Simulation summary

3C-SiC in F-43m, Fe on Si's site, 3C polytype, charge 0, spin 2, about C3v symmetry, nucleus: Si with 4 C at 1.88 to 1.90 Å, 3.09 Å from the atom with the most spin, mean of 3 alike
functional: r²SCAN on HSE06 geometries
remark: may be spin-contaminated
atomic spin population (Voronoi partitioning): 0.017 electrons

gaseous YCp2, name: bis(cyclopentadienyl)yttrium
functional: G0W0@ωB97X-D3(BJ)//ωB97X-D3(BJ)
remark: not checked against measurements
EB of occupied level 1 (numbered from the HOMO, degenerate levels grouped): 4.9 eV
EB of occupied level 2 (numbered from the HOMO, degenerate levels grouped): 8.6 eV
EB of occupied level 3 (numbered from the HOMO, degenerate levels grouped): 9.0 eV
EB of occupied level 4 (numbered from the HOMO, degenerate levels grouped): 12.6 eV
EB of occupied level 5 (numbered from the HOMO, degenerate levels grouped): 13.0 eV
EB of occupied level 6 (numbered from the HOMO, degenerate levels grouped): 13.4 eV

amorphous In-Ga-Zn oxide (In:Ga:Zn = 1:3:6), O atom (neighbours Ga at 1.92 Å (which has 4 O), Ga at 2.00 Å (4 O), Zn at 2.06 Å (4 O), Zn at 2.26 Å (4 O); 2.39 Å from the defect) at an O vacancy (charge +2; the missing O was bonded to 1 Ga and 3 Zn; nearest metals Ga at 2.0 Å, Zn at 2.1 Å, Zn at 2.7 Å, Zn at 2.8 Å and Ga at 3.4 Å)
functional: LAK ΔSCF on r²SCAN geometries
remark: not checked against measurements; a learned potential made the glass; without the cell's charged background, about 0.2 eV higher per unit of positive charge
ΔBE(O 1s) relative to the O mean in the defect-free film: 1.15 eV

ZnO (zinc oxide), Cu–S defect pair (CuZn–SO), charge 0, spin 1/2, about Cs symmetry, nucleus: Cu with 3 O at 1.91 to 2.12 Å and 1 S at 2.22 Å, part of the defect and with the most spin
functional: r²SCAN on HSE06 geometries
remark: not checked against measurements
copper-63 quadrupolar coupling constant: 96.3 MHz

amorphous In-Zn mixed oxide with a molar In-to-Zn ratio of 1:3, Zn atom (bonded to 4 O at 1.94 to 2.02 Å), defect-free, quenched sample 5
functional: HSE06 on r²SCAN geometries
remark: such values missed their lab check; a learned potential made the glass
⁶⁷Zn quadrupole coupling constant (C_Q): 14.4 MHz

Ge (germanium) in Fd3̄m, ordered alloy with O substituting for 1 of 16 Ge atoms, neutral Ge15O cell of symmetry Imm2, in tension along [111], other stresses relaxed
functional: HSE06 on r²SCAN geometries
remark: not checked against measurements; a rough estimate, from a coarse k-mesh; the cell distorts with no load, and only one orientation of that was followed; earlier instabilities weren't tested
theoretical tensile strength (estimated at the strain of the r2SCAN stress peak): 11.7 GPa

unsupported 6-cation-layer HfO₂ (001) slab cleaved from the tetragonal P42/nmc phase, indexed on a 3.6 × 3.6 × 5.2 Å cell, with 2 HF taken up on each face per 25 Å² cell
functional: r²SCAN on r²SCAN+rVV10 geometries
remark: not checked against measurements; the bare film is only metastable; it may have no barrier to the lower form; only metastable
mean HF uptake energy per molecule, relative to the adsorbate-free film (negative if downhill): -1.681 eV

single In adatom on uncoated ZrN(100)
functional: r²SCAN+rVV10
remark: this method missed its lab check on metal adatoms; the program warned about an electronic state
atomic adsorption energy with respect to the isolated atom (negative means binding): -2.555 eV

amorphous SiO₂ with 4.1 × 10¹⁴ OH groups/cm², reaction O-H* + O-Al(OH)2* → (O)2Al(OH)* + H2O (condensation; following O-H* + AlMe3 → O-AlMe2* + CH4 and then O-AlMe2* + H2O → O-AlMe(OH)* + CH4 and then O-AlMe(OH)* + H2O → O-Al(OH)2* + CH4; the grafted Al is bonded to one O and one OH of the surface), 1.45 nm² cell
functional: r²SCAN+rVV10
remark: not checked against measurements; one patch of a glass that a learned potential made
reaction energy to the separated products: 1.59 eV
reaction energy at the most stable site found, to the separated products: 1.29 eV
reaction energy to the bound products, pre-desorption: 0.00 eV
energy required to desorb the gaseous product: 1.59 eV

H_i near the SiO₂/4H-SiC(112̄0) interface, 6.8 Å into the 4H-SiC from interface 1, bonded to 1 C + 1 Si at charge +1, bonded to 4 Si at charge -1
functional: TASK
remark: one site in one model; shallow levels aren't counted; its depth differs with its charge
lowest-formation-energy charge state with the Fermi level at the valence band edge of 4H-SiC: 1 e
equilibrium defect charge with EF aligned to the bottom of the conduction band of 4H-SiC: -1 e

the reactant complex of the gas-phase abstraction Cu(acac)2 + NH2 → Cu(CH3C(O)CHC(CH2)O)(acac) + NH3, triplet; acac: acetylacetonate
functional: PBE0-D3(BJ)//ωB97X-D3(BJ)
remark: not checked against measurements
enthalpy relative to the separated reactants at 298 K: -17.5 kJ/mol

Si dangling bond (backed by one Ge, one O and one Si) near the interface of HfO₂/SiO₂ on Si₀.₅Ge₀.₅(001) strained to Si, 0.4 Å into the Si0.5Ge0.5 from interface 4, the lower (001) face of Si0.5Ge0.5 against SiO2, total charge 0, reaction: Si• + H2O → Si-OH + H
functional: r²SCAN
remark: one path at one site in one model; the released atom ends up bonded, not free; more than one step, with one saddle converged; only H's modes are counted; not checked against measurements
change in forward barrier height due to zero-point energy, for hydrogen: -0.219 eV
ZPE correction to the forward barrier (D): -0.155 eV
ΔZPE of the reverse barrier with hydrogen: -0.124 eV
ΔZPE of the reverse barrier with deuterium: -0.088 eV
ΔE_ZPE (reaction, H): -0.096 eV
reaction ZPE change, products minus reactants, with D: -0.068 eV

gas-phase reaction MoOF4 + Si(OSiH3)3 → MoF4 + Si(O)(OSiH3)3, second reactant: a molecular model of an E′ centre, which is a threefold Si with an unpaired electron; surface modeled: silica
functional: PBE0-D3(BJ) on a saddle from the learned potential OrbMol-v2
remark: not checked against measurements; DFT didn't confirm this saddle
transition-state electronic energy relative to the separated reactants (doublet path, step 2 of 2): 96.8 kJ/mol

the gas-phase ligand exchange RhF6 + SiH(CH3)3 → RhHF5 + SiF(CH3)3
functional: ωB97X-D3(BJ)
remark: a species has a lower, rearranged form
reaction entropy ΔSr (298 K, 1 bar): 42.4 J/(mol K)
ZPE contribution to the enthalpy of reaction: -3.3 kJ/mol

bare Rh(111), band of the in-plane vibration of H bonded to three Rh (the higher in wavenumber of 2 such; one mode per cell) at the reacting site before the step Cl* + H* → HCl (earlier: HCl dissociates at a bond to H), 1.0 nm² cell
functional: PBEsol
remark: not checked against measurements
infrared intensity per cell for polarization perpendicular to the surface: 0.0 km/mol

MoBr₄* + Al* → MoBr₃* + AlBr* over Mo(110) at an Al precoverage of 14.3 per nm², 1.12 nm² cell
functional: rev-vdW-DF2
TS Mo···Br distance (bond cleavage): 3.00 Å
dTS(Br-Al), forming bond: 2.52 Å
imaginary frequency of the transition state (magnitude, rigid slab): 48 cm⁻¹
q_ads(TS), net Bader charge: -2.42 e
change in forward activation energy on including zero-point energy: -0.01 eV

Si (silicon), B–S defect pair (BSi–SSi), net spin 0 μB at charge +1 and 1 μB at charge 0
functional: DD-r²SCAN
remark: such values missed their lab check
vertical emission energy for radiative capture of an electron by the defect in charge state +1: 0.34 eV
optical ionization energy (vertical) for electron detrapping from charge 0: 0.43 eV
vertical luminescence energy for valence-band hole capture, initial defect charge 0: 0.72 eV
vertical photoionization energy for hole emission from charge state +1: 0.81 eV

SiH₂I₂(ads) → SiH₂I(ads) + I(ads) on tetragonal MoSi₂(110) (Mo/Si termination)
functional: RPBE//rev-vdW-DF2
remark: it probably has a faster way to split; further bonds break past the saddle
activation barrier relative to the adsorbed reactant: 0.18 eV
transition-state energy relative to the gas-phase reactant: -1.24 eV

gaseous Zr(NCO)(NMe2)3, name: tris(dimethylamido)(isocyanato)zirconium
functional: ωB97M-V without VV10//ωB97X-D3(BJ)
dipole moment: 4.50 D

reaction Ti(N(CH3)2)3Cp(g) + NH3(g) → TiN(s) + CpH(g) + HN(CH3)2(g) + 2 CH3NCH2(g) + 3/2 H2(g)
functional: RPBE//rev-vdW-DF2
remark: this method missed its lab check, putting depositions too far uphill
reaction energy without zero-point or thermal corrections: 1.27 eV
ΔrG at 200 °C, pi = 1 bar for every gas: -1.66 eV
ΔrG at 300 °C, pi = 1 bar for every gas: -2.17 eV
ΔrG at 400 °C, pi = 1 bar for every gas: -2.67 eV

*IrH(PF₃)₄ → *Ir(PF₃)₄ + *H on Ir(111) predosed with oxygen to 5.0 atoms nm⁻², 1.61 nm² cell
functional: r²SCAN+rVV10//rev-vdW-DF2
remark: the same calculation in rev-vdW-DF2 missed its lab check on clean surfaces' barriers; any barrier to entering the layer is left out; the saddle is mainly another motion than the bond's breaking
transition-state energy relative to the gas-phase reactant: -0.92 eV

aqueous Si-Si bond cleavage of SiHF-Si by F⁻ plus NH₄⁺, ten-atom silicon cage capped with H, edge site, as on the (100) face (cluster model), 3 further explicit waters, etchant at 1 mol/L, its parts already together, associative path
functional: PBE0-D3(BJ)/SMD//B3LYP-D4
remark: this method missed its lab check; no saddle was found, so a constrained structure stands in for it; in ωB97M-V/SMD it lies below a neighboring minimum, so is no barrier from that side
relative Gibbs energy of TS2 (Si-Si cleavage, 25 °C, separated reactants = 0): 57.4 kJ/mol

cubic boron arsenide, Ti-for-B substitution (TiB), net spin 0 μB at charge +1 and 1 μB at charge 0, in a metastable form at charge 0
functional: DD-r²SCAN
remark: it has rearranged away from the named sites
trap level Et − Ev (+/0): 0.80 eV
trap depth Ec − Et (+/0): 1.08 eV

non-polar orthorhombic (Pbcn) HfO2 with N on 3.12% of the anion sites and H on 3.12% of the anion sites, stress-free, Hf32O60N2H2 cell
functional: r²SCAN+rVV10
remark: not checked against measurements
energy difference from the polar Pca2_1 phase, E − E(Pca2_1): 95.9 meV per formula unit

gaseous BCl2(NEt2), name: dichloro(diethylamino)borane
functional: binary-encounter-Bethe (BEB) theory on G0W0 levels//ωB97X-D3(BJ)
remark: this method missed its lab check
peak electron-impact TICS: 22.2 Å²

HfZrO₄ (HZO) in Pc, Ta–Y defect pair (TaHf–YZr), polar orthorhombic phase, Hf and Zr in alternate (001) planes, charge +1, spin 1/2, about C1 symmetry, nucleus: Zr with 7 O at 1.98 to 2.32 Å, 3.1 Å from the atom with the most spin
functional: DD-PBE0 on HSE06 geometries
remark: a lower, rearranged state exists; the isotropic part is numerically unsure by about 3 MHz; the isotropic part lacks core polarization
⁹¹Zr isotropic hyperfine coupling constant: 2.72 MHz

c-boron nitride, Mg–vacancy defect pair (MgB–VB), charge -1, spin 1/2, about C1 symmetry, nucleus: B with 4 N at 1.50 to 1.58 Å, 1.53 Å from the atom with the most spin
functional: r²SCAN on HSE06 geometries
remark: the ground state is unsure
nuclear quadrupole coupling constant of ¹¹B: -0.67 MHz
atomic spin population (Voronoi partitioning): -0.008 electrons

second intermediate species formed as HF splits the gallium–phosphorus bond of Ga(OH)₂(H₂O)-PH₂ (a cluster mimicking GaP) in aqueous solution, 1 further explicit water, etchant at 1 mol/L, a path on which the metal first binds the new group; at this point: with the bond whole and a new group other than water on the metal
functional: B3LYP-D4/C-PCM
angle between the newly bound group and the leaving group at the reaction center: 86 degrees

Al_i in amorphous Hf₂Si₂O₅N₂, charge +3, Fermi level at mid-gap, mean over cells' lowest sites
functional: DD-PBE0 on r²SCAN geometries
remark: not checked against measurements; a learned potential made the glass
solution energy relative to a free Al atom: -5.78 eV

F-43m phase of AlSb with Te-for-Sb substitution at 6.25% of the Sb positions (doping level 1.1×10²¹ cm⁻³), periodic array of neutral dopants, at the undoped r2SCAN+rVV10 lattice, no spin-orbit coupling
functional: TASK on r²SCAN geometries
remark: not checked against measurements
electron–dopant coupling strength (RMS matrix element × cell volume, Δk = 1.02 Å⁻¹, 0.02 eV from the CB edge): 58 eV Å³

inward hopping of O atoms at the TiSi(210) surface with Si/Ti termination, axes b < c < a, the most weakly bound atom of an adsorbed layer of 5.1 O atoms/nm² (5 per cell), with the others left on the surface, from its most stable site on the surface to that up to 2.15 Å deep
functional: r²SCAN+rVV10 on rescaled rev-vdW-DF2 geometries
remark: not checked against measurements; the saddle leads to a state with a displaced host atom
overall energy barrier without zero-point correction: 1.94 eV

gaseous RuI2(CO), name: carbonyldiiodoruthenium
functional: G0W0@ωB97X-D3(BJ)//ωB97X-D3(BJ)
remark: not checked against measurements
EB of occupied level 7 (numbered from the HOMO, degenerate levels grouped): 10.5 eV
EB of occupied level 8 (numbered from the HOMO, degenerate levels grouped): 10.8 eV
EB of occupied level 9 (numbered from the HOMO, degenerate levels grouped): 11.4 eV
EB of occupied level 10 (numbered from the HOMO, degenerate levels grouped): 11.6 eV
EB of occupied level 11 (numbered from the HOMO, degenerate levels grouped): 12.1 eV
EB of occupied level 12 (numbered from the HOMO, degenerate levels grouped): 12.2 eV